- [Pd(NO$_{3}$)$_{2}$(H$_{2}$O)$_{2}$] dissolved in water, square planar, singlet, ligand bound by 2 O; ligand, in any protonation state: nitrate: B3LYP-D4/C-PCM with no outer waters Pd–O(ligand) distance 2.027 Å, r(Pd–O$_{water}$) 2.049 Å